Task: estimate the harmonic transition-state theory on rev-vdW-DF2 result for the reaction MoH2Cp2* + H* → MoH2(Cp)* + CpH* on Mo(110) (remark: this method missed its lab check on barriers; the saddle is only one stage's, and another may be higher; the barrier may be far too high, as the path may not begin at the reactant's lowest pose; DFT didn't follow the whole path).
Answer: log10 kb (s⁻¹ per site, unit coverages) at 300 °C 6.7

Task: estimate the harmonic transition-state theory on optB88-vdW//rev-vdW-DF2 result for the reaction Ni(EtCp)* → Ni(cyclo[C(CHCH3)CHCHCHCH])* + H* on Ni/Si-terminated NiSi(010) (axes b < a < c) (remark: the same calculation in rev-vdW-DF2 missed its lab check on barriers; a bond is so stretched that an adsorbate may be little more than its pieces; the barrier may be too low, as DFT didn't follow the whole path).
Answer: log10 kb (s⁻¹ per site, unit coverages) at 300 °C 4.4

Task: estimate the harmonic transition-state theory on r2SCAN+rVV10//rev-vdW-DF2 result for the reaction H2* → 2 H* on Ru(10-15) precovered with 2.4 acac per nm² (1.69 nm² cell, acac: acetylacetonate) (remark: the same calculation in rev-vdW-DF2 missed its lab check on clean surfaces' barriers).
Answer: log10 kb (s⁻¹ per site, unit coverages) at 300 °C 8.0 and log10(sr) at 300 °C, with sr the reactive sticking coefficient without blocking by the layer 0.0